Simulation summary

Within GGA-PBEsol, La2FeRhGe4 in Amm2 (remark: doubtful: the average over energy may be far from the value at the Fermi level itself, and can even change the other way) is found to have a DOS within ~0.2 eV of EF of 0.489 states/eV per atom.

Sr2V2O5 in Pmmm was studied in GGA-PBEsol, where its calculated density equals 5.357 g cm⁻³, its mean nearest-neighbour distance equals 2.048 Å, its a equals 3.767 Å, its length of lattice vector b equals 3.830 Å, its length of lattice vector c equals 7.672 Å and its avg. 1NN shell distance (V site) equals 1.910 Å.

Ga1 Hf1 Ni1 in No. 189 ([0001] axis strained by +3%, remaining dimensions unchanged) was studied in GGA-PBEsol, where its DOS within ~0.2 eV of EF equals 0.415 states/eV per atom.

Cl1 Ga1 H4 Na2 O4 in No. 129 was studied in GGA-PBEsol (remark: doubtful), where its directionally averaged hole effective mass (harmonic mean) equals 4.196 mₑ.

Within SCAN, manganese triiodide in No. 193 is found to have a highest spin moment of any atom of 4.071 Bohr magnetons.

titanium(IV) sulfide in No. 205 was studied in PET-OMat-S (machine-learned potential) (remark: doubtful: it includes the strain energy of another functional's geometry), where its relative total energy (C2/m phase taken as zero) equals 159.9 meV/atom.

Within LDA (VWN), Cr3 Ir1 N1 in No. 221 is found to have a net spin moment of 0.00 μ_B/atom.

Within PET-OMat-S (machine-learned potential), Hf1 Nb1 Se6 Zr1 in No. 156 (remark: doubtful: it relaxed to a cell whose proportions differ from the given one's by over 8%) is found to have a cell volume per atom of 23.3 Å^3/atom.

CoAg7 in Fm-3m was studied in HSE (remark: not the ground state), where its cell volume per atom equals 17.2 Å^3/atom.

CrPd2 in P21/m (+2.4% biaxial strain in the (001) plane) was studied in r²SCAN, where its net spin moment equals 0.00 μ_B/atom.

Within GGA-PBEsol, Ga3 Ti5 in No. 65 is found to have a bulk modulus K of 128 GPa.

Within r²SCAN, Si2 Ti2 Zr1 in No. 127 (uniaxial [001] strain of -2%) is found to have a DOS within ~0.2 eV of EF of 0.736 states/eV per atom, a ΔE vs. the undeformed cell of 3.113 meV/atom and a uniaxial stress (+ tensile, − compressive) of -3.069 GPa.

Mg2 Sr1 Te3 in No. 164 was studied in GGA-PBEsol, where its formation energy per atom equals -1.10 eV atom⁻¹.

Al3 Ti4 in No. 191 was studied in GGA-PBEsol, where its cell volume per atom equals 15.9 Å^3/atom.

Within r²SCAN, Al4 In1 P2 Sb3 in No. 44 (uniaxial [001] strain of +1.5%) is found to have a cell volume per atom of 26.7 Å^3/atom.

Within GGA-PBEsol, Co5 Ir1 in No. 123 is found to have a cell volume per atom of 11.1 Å^3/atom.

Al5 Fe3 in No. 65 was studied in GGA-PBEsol, where its calculated density equals 5.062 g cm⁻³, its mean nearest-neighbour distance equals 2.478 Å, its a equals 6.679 Å, its length of lattice vector b equals 7.541 Å, its length of lattice vector c equals 3.940 Å and its average of the 12 shortest interatomic distances from the Fe site equals 2.625 Å.

Al1 Ca2 Cu3 Ga4 in No. 115 was studied in GGA-PBEsol, where its DOS within ~0.2 eV of EF equals 0.382 states/eV per atom.

Within GGA-PBEsol, Ru6CoNi3 in P4mm is found to have a cell volume per atom of 12.2 Å^3/atom.

Within HSE, delafossite copper indium oxide ([0001], [11-20] shear strain component = +2.25%) is found to have a calculated minimum direct band gap of 2.646 eV, a ΔE vs. the undeformed cell of 0.417 meV/atom and a shear component of the stress tensor of 0.434 GPa.

Within HSE, lithium ytterbium sulfide in No. 166 is found to have a cell volume per atom of 19.4 Å^3/atom.

Within r2SCAN+rVV10, S5 Se3 Sn2 W2 in No. 156 is found to have a cell volume per atom of 21.8 Å^3/atom.

Within r2SCANh, Ga1 Ge1 Na1 Se4 in No. 82 is found to have a cell volume per atom of 27.1 Å^3/atom.

Within r2SCAN+D3(BJ), C25H23NSe in No. 5 is found to have a calculated minimum direct band gap of 2.054 eV.

Within PET-OMat-S (machine-learned potential), Ba1 Ir1 Ni1 Si2 in No. 119 is found to have a bulk modulus K of 57 GPa.

Within r²SCAN, Bi1 Li1 Sr1 in No. 187 is found to have an average electron effective mass of 0.58 mₑ.

Ba2PbO2S2 in P21/m was studied in SOGGA (remark: doubtful: it includes the strain energy of another functional's geometry), where its formation energy per atom equals -1.60 eV atom⁻¹.

Ag1 Nb5 in No. 65 was studied in r²SCAN, where its calculated bandgap equals 0.00 eV.

Within HSE, Cu6 Ge1 Pt1 in No. 187 is found to have a calculated bandgap of 0.00 eV.

Pd1 Ru1 Sr2 Zn1 in No. 44 was studied in SOGGA11, where its DOS within ~0.2 eV of EF equals 0.790 states/eV per atom.

Within GW (G0W0@HSE06), Bi4 Co3 Ir1 Ti4 in No. 215 is found to have a calculated minimum direct band gap of 1.385 eV and a median photon energy hν for optical transitions of 3.546 eV.

C7H8S in P21 (at 2 GPa) was studied in r2SCAN+rVV10, where its directionally averaged hole effective mass (harmonic mean) equals 6.033 mₑ.